Calculated properties

According to r2SCAN, tetragonal Si1 Te2 in I4₁/acd has a calculated density of 4.34 g/cm^3, a decomposition energy (negative if stable) of 13 meV atom⁻¹ and a cohesive energy Ec of 3.16 eV/atom. Experiment gives Si1 Te2 (CdI2 type, P-3m1) a density of 4.39 g/cm³ (pycnometry). At the optB86b-vdW level, orthorhombic GeS in Pnma shows a calculated density of 4.11 g/cm^3 and a decomposition energy (negative if stable) of 22 meV atom⁻¹. Experiment gives it a density of 4.2 g/cm³ (orthorhombic, B16 type). According to r2SCAN, Ta7CrFe8Sb8 in F-43m has a calculated density of 11.01 g/cm^3, a decomposition energy (negative if stable) of 52 meV atom⁻¹, a cohesive energy Ec of 5.00 eV/atom and a N(EF) of 0.35 per eV per atom. According to r2SCAN+U, K4Cu6O5 in P-62c (temperature: 300) has a κL along c at 300 K (r2SCAN+U, phonon BTE) of 0.75 W/m-K.